DFT results

phonons at Γ and the response to a field (r2SCAN+rVV10) run on BaYCuTe3 (Cmcm) finished: static dielectric constant ε_s (AMSET input) = 15.5, effective energy of the polar optical phonons = 18 meV
phonons at Γ and the response to a field (r2SCAN+rVV10) run on zinc-blende beryllium polonide finished: static dielectric constant ε_s (AMSET input) = 9.7, effective energy of the polar optical phonons = 58 meV
phonons at Γ and the response to a field (r2SCAN+rVV10) run on Al2Te2Se (Cc), temperature: 600, bands: hse06, carriers: electrons, doping: 19 finished: static dielectric constant ε_s (AMSET input) = 9.1, effective energy of the polar optical phonons = 28 meV